{"formula": "Fe2PbF8", "sg": "I-42m", "xc": "r2SCAN+U", "net magnetic moment μ [μB per atom]": 0.00}
{"formula": "La4CBiSb", "sg": "Cmcm", "xc": "r2SCAN+rVV10", "net magnetic moment μ [μB per atom]": 0.17}